First-principles data

- YRhPt4 (space group Cmmm): r2SCAN distance between the nearest rhodium and platinum atoms 2.63 Å, distance between the nearest yttrium and platinum atoms 3.04 Å
- Y2Pt3AuAl4 (space group P-4m2): r2SCAN elastic stiffness C11 159 GPa, elastic stiffness C12 107 GPa, elastic stiffness C13 120 GPa, elastic stiffness C33 176 GPa, elastic stiffness C44 43.0 GPa, elastic stiffness C66 22.3 GPa
- Y$_2$CoPt (space group Pmc2$_1$): r2SCAN mean net atomic charge of Y from Bader analysis 1.61 e, mean net atomic charge of Co from Bader analysis -1.14 e, mean net atomic charge of Pt from Bader analysis -2.08 e
- Co$_2$NbTe$_3$ (space group P2$_1$/m): r2SCAN+rVV10 5p-projected electron count per Te site in the occupied bands 4.3, Te 5p-band center vs. E$_F$ (occupied states) -3.52 eV
- CaGe(PO4)2 (space group C2/c): HSE06 calculated electronic band gap 6.44 eV
- La4FeSb2S10 (space group Pbcm): r2SCAN separation of the two highest valence bands in the VBM spin channel 0.13 eV
- MgMnSi$_4$O$_{10}$ (space group P4/ncc): r2SCAN+U shifted to the HSE06 gap static index of refraction (electronic only) 1.59, ion-clamped dielectric constant 2.53, refractive index at 589 nm 1.60, Δn (long-wavelength limit) 0.002, optical birefringence at 589 nm 0.002, Abbe value 70
- NaLiMn(CO$_3$)(PO$_4$) (space group P2$_1$): r2SCAN+U electric field gradient V$_{zz}$ at C 3.01 ×10²¹ V/m², quadrupole asymmetry parameter for carbon 0.45, electric field gradient V$_{zz}$ at P 1.40 ×10²¹ V/m², quadrupole asymmetry parameter for phosphorus 0.58
- Na$_2$SrBe$_2$F$_8$ (space group R$\bar{3}$m): r2SCAN electric field gradient V$_{zz}$ at Na -0.85 ×10²¹ V/m², quadrupole asymmetry parameter for sodium 0.00, abs(C$_Q$) for Na 2.14 MHz, highest ν$_{NQR}$(Na) 1.07 MHz, electric field gradient V$_{zz}$ at Sr -12.1 ×10²¹ V/m², quadrupole asymmetry parameter for strontium 0.00
- Rh$_6$Al$_2$B (space group Fm$\bar{3}$m): r2SCAN unscreened free-carrier plasma energy ħω_p 5.03 eV, lowest bulk plasmon energy 16.51 eV, localized surface plasmon resonance quality factor −ε$_1$/ε$_2$ at 633 nm 0.04, solar energy absorption of an opaque layer 35 %, luminous transmittance of a 10 nm thick film 16 %, absorptive part ε$_2$ of the interband dielectric function averaged from 800 to 2500 nm 41
- La$_3$Ir$_2$Zn$_4$ (space group C2/m): r2SCAN 5d-projected electron count per La site in the occupied bands 2.5, La 5d-band center vs. E$_F$ (occupied states) -2.43 eV, 4f-projected electron count per La site in the occupied bands 0.2, La 4f-band center vs. E$_F$ (occupied states) -1.78 eV, 5d-projected electron count per Ir site in the occupied bands 8.2, Ir 5d-band center vs. E$_F$ (occupied states) -2.36 eV
- Ru$_2$InSn (space group Fm$\bar{3}$m): r2SCAN Ru 4d contribution to N(E$_F$) in states per eV per Ru atom 0.46, In 5s contribution to N(E$_F$) in states per eV per In atom 0.033, In 5p contribution to N(E$_F$) in states per eV per In atom 0.10, Sn 5s contribution to N(E$_F$) in states per eV per Sn atom 0.036, Sn 5p contribution to N(E$_F$) in states per eV per Sn atom 0.092